Calculated properties

DFT (r2SCAN) run on monoclinic La3Ru2Ge4 [C2/m, monoclinic] finished: ΔH_f = -0.79 eV atom⁻¹
DFT (r2SCAN) run on NiPt12Cu3 [P4/mmm] finished: N(E_F) including spin-orbit coupling = 0.83 per eV per atom, cohesive energy per atom with spin-orbit coupling (SOC) = 4.99 eV atom⁻¹
DFT (r2SCAN) run on cubic WAl12 [Im-3, cubic] finished: bulk modulus B = 97 GPa
r2SCAN+U run on monoclinic LiCeIn2Br6 [P21/c, monoclinic] finished: energy above hull (E_hull) = 35 meV atom⁻¹, mass per unit volume = 4.35 g cm⁻³
r2SCAN+rVV10 run on tetragonal Cs3HF2 [I4/mmm, tetragonal] finished: average net Bader charge per Cs atom = 0.84 e, average net Bader charge per H atom = -0.75 e, average net Bader charge per F atom = -0.89 e
DFT (r2SCAN) run on monoclinic Fr2EuP2O7 [C2/c, monoclinic] finished: mean atomic volume = 17.9 Å³ per atom
DFT (r2SCAN) run on orthorhombic AgInF5 [Immm, orthorhombic] finished: energy above hull (E_hull) = 74 meV atom⁻¹, E_coh = 3.48 eV atom⁻¹, mass per unit volume = 4.71 g cm⁻³
DFT (r2SCAN) run on monoclinic ordered FeTe0.5Se1.5 [Pm, monoclinic] finished: 11 component of the elastic stiffness tensor in Voigt notation = 141 GPa, 12 component of the elastic stiffness tensor in Voigt notation = 34.2 GPa, 13 component of the elastic stiffness tensor in Voigt notation = 38.4 GPa, 22 component of the elastic stiffness tensor in Voigt notation = 76.4 GPa, 23 component of the elastic stiffness tensor in Voigt notation = 27.2 GPa, 33 component of the elastic stiffness tensor in Voigt notation = 116 GPa